Cs$_{4}$P$_{3}$Br$_{3}$ (#8) was studied in PBE, where its average first-shell bond length around the Cs site equals 3.702 Å.